1. hydrogenated amorphous silicon carbonitride (SiCN:H) with 39% H (modelled as Si36N22C28H54), reaction Si-H + NH3 → Si-NH2 + H2 of one molecule with one Si-H bond, at one 1.5 Å bond picked for a low transition state, with the attacked Si bonded to 2 H, 1 N and 1 C, and the leaving H to 1 Si, with the molecule beside it, before it reacts: r2SCAN+rVV10 (remark: the glass is a bond-switching model) Bader atomic charge Q of the attacked silicon centre 2.79 e, net atomic charge of the leaving H from Bader analysis -0.67 e, AIM charge on the nitrogen atom from the reactant molecule -1.19 e, Bader charge on the transferred H atom 0.40 e
2. porous organosilicate glass (SiCOH) with two methyl groups to three Si (modelled as Si27C18O45H54), reaction Si-CH3 + H2 → Si-H + CH4 of one molecule with one Si-CH3 bond, at one 1.84 Å bond picked for a low transition state, with the attacked Si bonded to 3 O and 1 C, and the leaving C to 3 H and 1 Si at angles of 110°, 111° and 111° to the bond, before the molecule comes: r2SCAN+rVV10 (remark: the glass is a bond-switching model) Bader atomic charge Q of the attacked silicon centre 3.15 e, net atomic charge of the leaving C from Bader analysis -0.75 e